Crystal, Space group, System, Functional, Remark, Smallest-magnitude principal value of the ¹³C hyperfine tensor [MHz], Middle principal component of the carbon-13 HFC tensor (ordered by magnitude) [MHz], ¹³C hyperfine tensor eigenvalue with the largest absolute value [MHz], Core spin-polarisation contribution to the ¹³C Fermi contact term [MHz]
beta-SiC, -, "Si vacancy (V_Si), 3C polytype, charge -1, spin 3/2, about Td symmetry, nucleus: C with 4 Si at 1.88 to 1.91 Å, 2.96 Å from the atom with the most spin, mean of 12 alike", HSE06, -, 3.62, 3.64, 7.23, -1.13
diamond (C), -, "substitutional O dopant (O_C), charge +1, spin 1/2, about C3v symmetry, nucleus: C with 4 C at 1.54 to 1.55 Å, 2.52 Å from the atom with the most spin, mean of 6 alike", HSE06, -, 8.65, 9.26, 13.1, -0.93
low quartz (SiO2), -, "C-vacancy pair (C_Si–V_O), charge -1, spin 1/2, about C1 symmetry, nucleus: C with 2 O at 1.35 to 1.38 Å and 1 Si at 1.87 Å, part of the defect and with the most spin", HSE06, -, 20.0, 20.9, 243, -87.6
sapphire (Al2O3), -, "C-vacancy pair (C_Al–V_O), charge 0, spin 1/2, about C1 symmetry, nucleus: C with 2 O at 1.47 Å and 1 Al at 2.23 Å, part of the defect and with the most spin", HSE06, this charge is never the stable one, 158, 160, 410, -93.4
monoclinic ZrO2, P21/c, "C on O's site next to a vacancy of O, charge +1, spin 1/2, on the O site with 4 Zr at a mean 2.21 Å and the O site with 3 Zr at a mean 2.09 Å, about C1 symmetry, nucleus: C with 4 Zr at 2.14 to 2.39 Å, part of the defect and with the most spin", HSE06, this charge is never the stable one, -28.6, -30.3, 143, -68.2
diamond cubic Si, Fd-3m, "C in an interstitial position (C_i), charge +1, spin 1/2, about C2v symmetry, nucleus: C with 3 Si at 1.77 to 1.85 Å, part of the defect and with the most spin", HSE06, -, 9.38, 9.41, 161, -60.1